Compound  Case  Functional  Remark  Size of the quadrupole coupling C_Q of ⁷¹Ga (mean over 6 sites where that is Ga) [MHz]  Size of the quadrupole coupling C_Q of ⁷¹Ga (lowest of 6 sites where that is Ga) [MHz]  Size of the quadrupole coupling C_Q of ⁷¹Ga (highest of 6 sites where that is Ga) [MHz]  Scatter (1σ) of the size of the quadrupole coupling C_Q of ⁷¹Ga (over 6 sites where that is Ga) [MHz]
amorphous oxide with a metal composition of In:Ga:Zn = 1:3:6  nearest metal to an H on metal at an O vacancy holding two H (charge +2)  LAK on r²SCAN geometries  such values missed their lab check; a learned potential made the glass; some sites aren't minima in HSE06; some sites include a lasting rearrangement of the glass  18.7  11.0  26.6  5.1